Computed values

Calculations on amorphous Al47Si35Y18 oxide with DFT-r2SCAN (remark: a learned potential made the glass) yield a calculated bandgap with tail states of 4.49 eV.
Calculations on amorphous Co65B30Fe5 with DFT-r2SCAN (remark: a learned potential made the glass) yield a gravimetric density of 8.024 g/cc, an average atomic coordination of 12.0, an average bond length of 2.353 Å and a formation energy E_f of -0.0186 eV atom⁻¹.